compound & symmetry & system & theory & result \\
\hline
Ti4CO2N & P4/mmm & 1 + 1 superlattice & rMS-RPBEl & energy of formation -1.76 eV/atom \\
PdCd$_{2}$Cu$_{2}$Au$_{2}$ & Pm & 2:2 superlattice & TASK & density of states within about 0.4 eV of the Fermi level 0.287 states/eV per atom \\
Zr2TeSe & Pmc21 & - & LAK & density of states within about 0.4 eV of the Fermi level 0.378 states/eV per atom \\
L12 TiPt$_{3}$ & Pm$\bar{3}$m & - & RPA@r2SCAN & energy of formation -0.88 eV/atom \\